At the B3LYP-D4/C-PCM with 12 explicit outer waters level, aqueous [TiCl3(OH)(H2O)2]⁻ (octahedral, doublet) shows a mean Ti–Cl bond distance of 2.515 Å, a Ti–O(H) bond length (avg.) of 1.853 Å, a mean Ti–O(water) bond distance of 2.167 Å, a hydrogen-bond number NHB (donor: solute, acceptor: outer waters) of 5 and a H-bond count with outer waters (solute as acceptor) of 9.